First-principles data

orthorhombic PtLa (space group No. 63) by r²SCAN => net spin moment 0.00 μ_B/atom
trigonal IrScFe2O6 (space group No. 164) by r²SCAN => net spin moment 0.00 μ_B/atom
orthorhombic Cs3SI (space group No. 63) by r²SCAN => net spin moment 0.00 μ_B/atom
rhombohedral SnCoY2O6 (space group No. 146) by r2SCAN+U+rVV10 => net spin moment 0.00 μ_B/atom
LaTh2As3Te (space group P212121) by r2SCAN+rVV10 => net spin moment 0.00 μ_B/atom
monoclinic Ga2PdSe4 (space group No. 14) by r2SCAN+rVV10 => net spin moment 0.00 μ_B/atom
orthorhombic Ni2CoB2 (space group No. 58) by r²SCAN => net spin moment 0.00 μ_B/atom
cubic NbTi2Zr (space group No. 225) by r²SCAN => net spin moment 0.00 μ_B/atom
Y3GeTaCl5 (space group Pm) by r2SCAN+rVV10 (remark: the magnetic order is undecided) => net spin moment 0.00 μ_B/atom
orthorhombic Mo2ScN3 (space group No. 43) by r²SCAN => net spin moment 0.00 μ_B/atom
orthorhombic Na4OCNI3 (space group No. 62) by r²SCAN => net spin moment 0.00 μ_B/atom
trigonal Nb2Zn2Se5 (space group No. 156) by r2SCAN+rVV10 (remark: the magnetic order is undecided) => net spin moment 0.00 μ_B/atom
tetragonal Mg3Sb2 (trimagnesium diantimonide) (space group No. 137) by r2SCANh => net spin moment 0.00 μ_B/atom
triclinic MnInO5B (space group No. 2) by r2SCAN+U (remark: the magnetic order is undecided) => net spin moment 0.38 μ_B/atom
rhombohedral Tc3ScCu3SmO12 (space group No. 148) by r2SCAN+U+rVV10 (remark: 4f moments left out) => net spin moment 0.30 μ_B/atom
monoclinic GdS2 (gadolinium disulfide) (space group No. 14) by r²SCAN => net spin moment 0.00 μ_B/atom